Computed values

crystal  space group  case  functional  strain normal to the (0001) plane [%]
HfPdSb  P-62m  biaxially strained by +0.5% in the (0001) plane  DFT (r2SCAN)  -0.614
As2Ga2InP  P3m1  biaxially strained by +1.5% in the (0001) plane  hybrid DFT (HSE06)  -0.704